Computed values

Crystal	Case	Theory	Remark	Result
Mo-on-Mo(111) thermal ALD with a Mo(C5H5)(allyl)(CO)2 dose ahead of each HCOOH dose	doses: 10 Pa for 2 s then 100 Pa for 10 s, with 5 s purges	a mean-field microkinetic model on RPBE//rev-vdW-DF2 (worse than guessing on published processes)	this model missed its lab check; the precursor already loosens a ligand as it lands; the model has no sink for the precursor's carbon, so any that stays limits growth; saturation is unsure, as dense layers rebuild the surface; self-limited growth, with solid Mo2C favoured	net Mo growth per cycle (300 °C) 0.42 atoms/nm²
thermal ALD of MoSi2 on Si-terminated hexagonal MoSi2(10-11) from Mo((CH3)3CN)2(N(CH3)2)2, then SiH2I2	doses: 10 Pa for 2 s then 100 Pa for 10 s, with 5 s purges	a mean-field microkinetic model on r2SCAN+rVV10//rev-vdW-DF2 (worse than guessing on published processes)	this model missed its lab check; growth from the precursor alone may be false; the model has no sink for the precursor's carbon, so any that stays limits growth; saturation is unsure, as dense layers rebuild the surface; no growth of MoSi2, with solid Si3N4 favoured; that may be false, as this functional puts deposition too far uphill; a gap in growth may be false, as a full layer can jam in the model	net Mo growth per cycle (400 °C) 0.00 atoms/nm²; net Si growth per cycle (400 °C) 0.00 atoms/nm²
thermal atomic layer deposition of Mo2N from MoF5 followed by NH3 and then H2 on the Mo/N-terminated (001) surface of β-Mo2N	doses: 10 Pa for 2 s then 100 Pa for 10 s then 100 Pa for 10 s, with 5 s purges	a mean-field microkinetic model on optB88-vdW//rev-vdW-DF2 (worse than guessing on published processes)	this model missed its lab check; the model lacks some of a nitride's states, so a lack of growth may be false; growth from the precursor alone may be false; saturation is unsure, as dense layers rebuild the surface; no growth of Mo2N; that may be false, as this functional puts deposition too far uphill; the outcome rests on a by-product's vapour pressure, which is very unsure	net Mo growth per cycle (200 °C) 0.00 atoms/nm²; net N growth per cycle (200 °C) 0.00 atoms/nm²
thermal ALD of Mo5Si3 on Si-terminated Mo5Si3(110) using MoF6 and then SiH2I2	doses: 10 Pa for 2 s then 100 Pa for 10 s, with 5 s purges	a mean-field microkinetic model on r2SCAN+rVV10//rev-vdW-DF2 (worse than guessing on published processes)	this model missed its lab check; some by-products' volatility is assumed; saturation is unsure, as dense layers rebuild the surface; no growth of Mo5Si3; that may be false, as this functional puts deposition too far uphill	net Mo growth per cycle (100 °C) 0.00 atoms/nm²; net Si growth per cycle (100 °C) 0.00 atoms/nm²